DFT results

Compound, Space group, Functional, Mixing energy relative to TaP and TaAs in the I41md structure [meV per atom]
Ta2AsP, Pc, DFT-PBE, 19.58